Al3 As4 Ga4 P3 (R3m), neutral arsenic vacancy (V_As) (site 3 of 4), simulation box of 42 atoms by DFT (r2SCAN) => mean outward shift of the defect site's first shell of neighbours -0.241 Å, largest shift of a host atom 0.320 Å
iridium oxide IrO2 (P42/mnm), neutral oxygen vacancy (V_O), simulation box of 24 atoms by DFT (r2SCAN) => mean outward shift of the defect site's first shell of neighbours -0.133 Å, largest shift of a host atom 0.212 Å
Pb7 S4 Se4 Sn1 (P2/m), neutral selenium vacancy (V_Se), simulation box of 32 atoms by DFT (r2SCAN) => mean outward shift of the defect site's first shell of neighbours -0.113 Å, largest shift of a host atom 0.241 Å
vanadium boride VB3 (C2/m), neutral boron vacancy (Vac_B) (3-fold site), simulation box of 24 atoms by DFT (r2SCAN) => mean outward shift of the defect site's first shell of neighbours -0.009 Å, largest shift of a host atom 0.068 Å